| Compound | Space group | Case | Theory | Remark | Result |
|---|---|---|---|---|---|
| CoP | Pnma | - | r²SCAN | - | shear modulus 119 GPa; Young's modulus E 297 GPa |
| Ca6Ge2O | P21/c, monoclinic | Ag_i center | the study of a defect (r2SCAN, against HSE06's band edges) | - | defect formation energy for a midgap Fermi level, minimized over the allowed atomic chemical potentials 1.83 eV; energy to form the interstitial from its elemental reservoir at a mid-gap Fermi level 1.11 eV |
| Mg3WO6 | R-3, rhombohedral | - | r²SCAN | - | magnetic moment 0.00 μ_B/atom |
| Na3ScCl6 | P21/c, monoclinic | - | derived from HSE06, and from the study of self-trapping (r2SCAN+rVV10, with the carrier's self-interaction removed) | - | computed energy gap minus the level depth of the self-trapped hole polaron 2.93 eV |
| Sc3Ni2In3 | P-62m | (0001) surface, no spin | r²SCAN | - | surface formation energy 1.45 J/m² |
| ScCoGe | Pnma, orthorhombic | (101) surface | RPBE | on (101), O next to Co and Sc, H to Co | RPBE energy of H2O fragments coadsorbed on neighboring sites -2.49 eV |
| BaSc2Bi2O | P4/mmm, tetragonal | (001) surface | the study of adsorption in HSE06+D4 (starting from r2SCAN's structures) | - | adsorption energy of hydrogen from HSE06 with the D4 dispersion correction 0.70 eV |
| VIr2Al8 | Immm, orthorhombic | (010) surface | r²SCAN | - | E_vac − E_F 3.57 eV |
| Cu2ZnO4 | I41/amd, tetragonal | - | HSE06 | - | computed E_gap 2.38 eV |
| pseudobrookite-type Sc2TiO5 | - | - | HSE06 | - | computed E_gap 4.93 eV |
| Mg2BN2Br | C2/c | - | r²SCAN | - | formation energy -1.27 eV atom⁻¹ |
| CsSb2S4 | P-1, triclinic | (10-1) surface | r2SCAN+rVV10 | - | surface formation energy 0.23 J/m² |
| Mn2Ga2Si | P-3m1, trigonal | - | r²SCAN | - | volume per atom 14.5 Å³ per atom |
| cubic NbC | - | (100) surface | the study of adsorption in BEEF-vdW (on RPBE's structures) | - | BEEF-vdW ensemble uncertainty in the H adsorption energy 0.09 eV; Bayesian error estimate for the OH adsorption energy (BEEF-vdW) 0.28 eV; BEEF-vdW ensemble uncertainty in the adsorption energy difference between H and OH 0.25 eV |
| LuW7S16 | R3m, rhombohedral | (001) surface | r2SCAN+rVV10 | - | surface formation energy 0.20 J/m² |
| 6H-Ba3ScIr2O9 | - | - | r²SCAN | - | volume per atom 13.8 Å³ per atom |